boron monoselenide in R-3m, rhombohedral, +1.6% biaxial strain in the (0001) plane
functional: rev-vdW-DF2
calculated min. direct gap: 2.640 eV

CaFeBiHfO6 in R3, rhombohedral
functional: HSE06 hybrid DFT
remark: not the ground state
magnetic moment: 0.50 Bohr magnetons per atom

NaAsSe2 in R-3m
functional: RPA@r²SCAN
formation enthalpy: -0.58 eV atom⁻¹

ZnSnSe in P3m1
functional: DFT-LDA
elastic-constant Debye temperature TD: 249.6 K

MoRu3Si2 in P4/mmm, tetragonal
functional: PET-OMAD-S (machine-learned potential)
remark: without LO-TO splitting
maximum zone-center phonon frequency (no LO-TO splitting): 417 1/cm

Nb2PtS4Se2 in P3m1, trigonal
functional: SCAN
remark: doubtful: it includes the strain energy of another functional's geometry
formation enthalpy: -0.91 eV atom⁻¹

BeAl2Te2Se2 in P1, triclinic
functional: PET-OMat-S (machine-learned potential)
formation enthalpy: -0.62 eV atom⁻¹

In3BP3Sb in Amm2, orthorhombic
functional: r2SCAN meta-GGA
formation enthalpy: -0.13 eV atom⁻¹